SrGeRuO6 in P-31c / r²SCAN / absolute value of the nuclear quadrupole coupling constant of germanium: 31.1 MHz / Ge NQR frequency ν$_{NQR}$ (highest line): 4.84 MHz / EFG V$_{zz}$ (Ru): -11.6 ×10²¹ V/m² / EFG asymmetry parameter η at the Ru site: 0.13 / absolute value of the nuclear quadrupole coupling constant of ruthenium: 129 MHz / Ru NQR frequency ν$_{NQR}$ (highest line): 38.5 MHz